Computed values

Calculations on RuCl4 adsorbed on Al-terminated RuAl(100) precovered with 14.9 Al per nm² (1.07 nm² cell) with rev-vdW-DF2 (remark: an adsorbed state may be short-lived; the layer is metastable) yield a shortest bond from adsorbate Ru to surface Al of 2.52 Å, a shortest bond from adsorbate Cl to surface Al of 2.24 Å and a longest Ru-Cl bond length within the adsorbate of 2.45 Å.